Calculated properties

tetragonal gallium(III) phosphate (I-4, tetragonal) / DFT-PBEsol / effective mass of electrons 0.61 mₑ
trigonal InGaAlP3 (P3m1, trigonal) / DFT (LDA) / effective mass of electrons 0.19 mₑ
monoclinic CdZn3Te4 (Cm, monoclinic), at a pressure of 12 GPa / DFT (LDA) / effective mass of electrons 0.22 mₑ
trigonal ScAl3N4 (P3m1, trigonal) / TPSS / effective mass of electrons 0.97 mₑ